Simulation summary

r2SCAN-D4 on a saddle from the learned potential OrbMol-v2 gives the gas-phase oxidative addition IrCp(CO) + Si2H6 → Ir(SiH3)2Cp(CO) (remark: not checked against measurements; DFT didn't confirm this saddle; strong spin-orbit coupling is left out) a transition-state electronic energy relative to the separated reactants (triplet path) of -26.5 kJ/mol.
ωB97M-V on a saddle from the learned potential OrbMol-v2 gives the gas-phase oxidative addition CuCp + H2 → CuH2Cp (remark: not checked against measurements; DFT didn't confirm this saddle) a transition-state electronic energy relative to the separated reactants (triplet path) of 283.1 kJ/mol.
r2SCAN-D4 on a saddle from the learned potential OrbMol-v2 predicts that the gas-phase protolysis MoH2Cp2 + N2H4 → MoH(NH2NH)Cp2 + H2 (remark: not checked against measurements; DFT didn't confirm this saddle) has a TS electronic energy relative to the isolated reactants (singlet surface, step 2 of 2) of 210.4 kJ mol⁻¹.
ωB97M-V on a saddle from the learned potential OrbMol-v2 predicts that gas-phase SiH$_4$ activation by W(CO)$_5$ through oxidative addition to yield WH(SiH$_3$)(CO)$_5$ (remark: not checked against measurements; DFT didn't confirm this saddle) has a TS electronic energy relative to the isolated reactants (singlet surface, step 2 of 2) of -101.3 kJ mol⁻¹.
PW6B95-D3(BJ) on a saddle from the learned potential OrbMol-v2 gives the gas-phase oxidative addition RhCl(CO) + Si2H6 → Rh(SiH3)2Cl(CO) (remark: not checked against measurements; DFT didn't confirm this saddle) a transition-state electronic energy relative to the separated reactants (triplet path, step 2 of 2) of -41.9 kJ/mol.
PBE0-D3(BJ) on a saddle from the learned potential OrbMol-v2 gives the gas-phase reaction Si(CH3)2(N(CH3)2)2 + Si(NH2)4 → Si(CH3)2(NH2)(N(CH3)2) + Si(NH2)3(N(CH3)2) (second reactant: a molecular model of an amino group; surface modeled: silicon nitride) (remark: not checked against measurements; DFT didn't confirm this saddle) a TS electronic energy relative to the isolated reactants (singlet surface, step 2 of 2) of 93.6 kJ mol⁻¹.
PBE0-D3(BJ) on a saddle from the learned potential OrbMol-v2 gives gas-phase H$_2$ activation by IrH(PF$_3$)$_3$ through oxidative addition to yield IrH$_3$(PF$_3$)$_3$ (remark: not checked against measurements; DFT didn't confirm this saddle) a TS electronic energy relative to the isolated reactants (singlet surface, step 1 of 2) of -7.0 kJ mol⁻¹ and a TS electronic energy relative to the isolated reactants (singlet surface, step 2 of 2) of -69.9 kJ mol⁻¹.
ωB97M-V on a saddle from the learned potential OrbMol-v2 gives the bimolecular gas-phase insertion step SiCl$_2$ + HfF$_4$ → Hf(SiCl$_2$F)F$_3$ (remark: not checked against measurements; DFT didn't confirm this saddle) a TS electronic energy relative to the isolated reactants (singlet surface, step 2 of 2) of -37.6 kJ mol⁻¹.